First-principles data

Within optB88-vdW//rev-vdW-DF2, the reaction Ru(dmbd)(CO)2* → Ru(dmbd)(CO)* + CO* on Ru(10-15) (dmbd: 2,3-dimethylbutadiene) (remark: the same calculation in rev-vdW-DF2 missed its lab check; a bond is so stretched that an adsorbate may be little more than its pieces; the path may not begin at the reactant's pose; no saddle, as the path falls straight to the products) is found to have an E_max(proposed path) − E(adsorbed reactant) of 0.00 eV. Within r2SCAN+rVV10//rev-vdW-DF2, the elementary step SiH2I2* → SiHI2* + H* on the Si termination of TaSi2(10-12) at 7.9 nm⁻² Br precoverage (1.53 nm² surface supercell) (remark: the same calculation in rev-vdW-DF2 missed its lab check on clean surfaces' barriers; the surface itself rearranges; an adsorbed state may be short-lived; it may split as it lands; the layer has a lower arrangement that the search missed; the layer rearranges into a higher form than its reference, and a lower one may exist; may include a further rebuilding of the surface; the barrier may be far too high, as the top wasn't joined to the reactant; no saddle, as the path falls straight to the products) is found to have an E_max(proposed path) − E(adsorbed reactant) of 2.35 eV. Within RPBE//rev-vdW-DF2, the splitting of surface-bound TiBr4 into surface-bound TiBr3 and one bromine adatom on the Si termination of C54-TiSi2(111) precovered with N(CH3)2 at an areal density of 3.7 nm⁻² (1.36 nm² surface supercell) (remark: an adsorbed state may be short-lived; the surface itself rearranges; the layer rearranges into a higher form than its reference, and a lower one may exist; the barrier may be far too high, as the top wasn't joined to the reactant; no saddle, as the path falls straight to the products) is found to have an E_max(proposed path) − E(adsorbed reactant) of 2.74 eV. Within rev-vdW-DF2, the reaction Al(EtCp)(CH3)2* → Al(CH3)2* + (EtCp)* on Al-terminated NiAl(100) (remark: this method missed its lab check; an adsorbate's ring lies on the surface, and has nearly left its metal; no saddle, as the path falls straight to the products) is found to have an E_max(proposed path) − E(adsorbed reactant) of 0.15 eV. the splitting of surface-bound AlH into adsorbed aluminum and hydrogen atoms on Pt(111) was studied in RPBE//rev-vdW-DF2 (remark: no saddle, as the path falls straight to the products), where its E_max(proposed path) − E(adsorbed reactant) equals 0.38 eV. the reaction SiH3CH3* → SiH2CH3* + H* on Ni-terminated δ-Ni2Si(100) (axes b < a < c) precovered with 5.7 CO per nm² (1.05 nm² cell) was studied in optB88-vdW//rev-vdW-DF2 (remark: the same calculation in rev-vdW-DF2 missed its lab check on clean surfaces' barriers; the layer rearranges into a higher form than its reference, and a lower one may exist; no saddle was found on the path; the top lies below the separated reactants or products), where its E_max(proposed path) − E(adsorbed reactant) equals 0.06 eV, its highest energy on the proposed pathway, referenced to products adsorbed on separate slabs equals 0.00 eV, its highest energy on the proposed pathway, relative to the vapor-phase reactant equals -1.28 eV and its change in energy of the proposed path's highest point on going from the clean to the covered surface, both measured from the gas equals 0.18 eV. the dissociative step SiH2SiH2* → 2 SiH2* on the Si-terminated Mo3Si(110) slab precovered to 4.4 Cl nm⁻² (1.35 nm² surface supercell) was studied in optB88-vdW//rev-vdW-DF2 (remark: the same calculation in rev-vdW-DF2 missed its lab check on clean surfaces' barriers; the barrier may be too high, as the path starts above the reactants' lowest state; no saddle was found on the path), where its E_max(proposed path) − E(adsorbed reactant) equals 0.52 eV, its highest energy on the proposed pathway, referenced to products adsorbed on separate slabs equals 0.96 eV and its change in energy of the proposed path's highest point on going from the clean to the covered surface, both measured from the gas equals -0.35 eV.